Calculated properties

HSE06 gives interstitial Ta in beta-Si3N4 [P63/m] (net spin 2 μB at charge +1 and 1 μB at charge 0) a (+/0) CTL above the VBM of 3.73 eV and a donor ionization energy (+/0) of 2.04 eV. HSE06 predicts that an interstitial Au atom in calcium fluoride CaF2 [Fm-3m, cubic] (remark: a lower state may be missing; the guest may have taken a host atom's site; spin-orbit coupling matters here, and is left out; less sure for a partly filled d or f shell; the carriers may be the host's own; a charge may not be stable; the host's gap may be too narrow; this method missed its lab check) has a (3+/2+) CTL above the VBM of 1.89 eV and a (3+/2+) CTL below the CBM of 7.56 eV. DD-RSH-CAM predicts that a substitutional P impurity at the O site in zircon-type ZrSiO4 (remark: an unsure finite-size correction; this method missed its lab check) has a (7+/5+) CTL above the VBM of 2.99 eV and a (7+/5+) CTL below the CBM of 5.01 eV. r²SCAN with HSE06 band edges predicts that a substitutional Au impurity at the La site in rhombohedral AlLaO3 (remark: spin-orbit coupling matters here, and is left out; less sure for a partly filled d or f shell; r2SCAN misplaces the host's 4f levels; a lower state may be missing; the host's gap may be too narrow) has a (0/2−) CTL above the VBM of 1.74 eV and a (0/2−) CTL below the CBM of 3.58 eV. DD-RSH-CAM predicts that Ge on Se's site in orthorhombic Sb2Se3 [Pnma] (on the 4c site with 3 Sb neighbours at a mean 2.87 Å) has a (4+/2+) CTL above the VBM of 0.50 eV, a (4+/2+) CTL below the CBM of 0.88 eV, a (2+/0) CTL above the VBM of 0.62 eV, a (2+/0) CTL below the CBM of 0.75 eV, a (0/2−) CTL above the VBM of 1.00 eV and a (0/2−) CTL below the CBM of 0.37 eV. r²SCAN+rVV10 on r²SCAN geometries gives one Ti atom inserted into a silicon-rich a-SiN:H network containing 13% hydrogen (most stable site in each amorphous cell, cell-averaged) (remark: not checked against measurements; the glass is a bond-switching model; the guest binds to a flaw of the glass in some cells; inside a band) a (3+/2+) CTL above the VBM of -0.77 eV. DD-r²SCAN gives Sc on Al's site next to a vacancy of N in wurtzite AlN [P63mc] (in its lowest form at each charge) (remark: not checked against measurements) an acceptor ionization energy (0/−) of 4.74 eV, a dε(0/-1)/dP, referenced to the VBM of 9 meV/GPa and a pressure coefficient of EC − ε(0/-1) of 35 meV/GPa. DD-RSH-CAM predicts that an interstitial C atom in alpha-GeSe [Pnma, orthorhombic] (remark: a lower state may be missing; a charge may not be stable; this method missed its lab check) has a (2+/+) CTL above the VBM of 0.30 eV. r²SCAN+rVV10 with spin–orbit coupling gives free-standing 1T-HfS2 ML with CO in place of one S atom (remark: the same atoms are lower as another defect; such values missed their lab check) an acceptor ionization energy (0/−) of 1.15 eV, a (0/−) CTL below the CBM of 0.42 eV, a vacuum-referenced (0/-1) charge transition level of -5.49 eV, a (2+/0) CTL above the VBM of 0.63 eV, a (2+/0) CTL below the CBM of 0.93 eV and a vacuum-referenced (+2/0) charge transition level of -6.01 eV. r2SCAN predicts that Se at a substitutional site complexed with an interstitial Cl atom in diamond cubic Si (most favourable atomic arrangement for each defect charge) has a (+/0) CTL above the VBM of 0.74 eV, a dε(+1/0)/dP, referenced to the VBM of -12 meV/GPa and a pressure coefficient of EC − ε(+1/0) of -6 meV/GPa. HSE06 predicts that a substitutional In impurity at the Zr site in zirconium oxide ZrO2 [Pca21, orthorhombic] (remark: the host's gap may be too narrow; not checked against measurements) has a (+/−) CTL above the VBM of 0.93 eV. HSE06 gives an interstitial Zn atom in normal spinel Al2MgO4 (remark: a lower state may be missing; a charge may not be stable; the host's gap may be too narrow; this method missed its lab check) a (0/2−) CTL above the VBM of 6.95 eV and a (0/2−) CTL below the CBM of 0.23 eV.